A Br atom (in Br2Si; bonded to Si) of reacted SiBr4 (split into Br2Si (on Ir and O) and 2 × Br (on Ir)) on 0.25 ML O(fcc)/Ir(111)-(2×2) (adsorbate coverage of 0.98 per nm²) was studied in r2SCAN on r2SCAN+rVV10 geometries (remark: other products may be lower), where its Br Bader charge (ground state) equals -0.65 e, its Bader atomic charge q(Br) in the core-hole final state, hole charge counted equals 0.00 e and its Bader electrons gained by the adsorbate upon core-hole creation (overestimates the charge transfer) equals 0.86.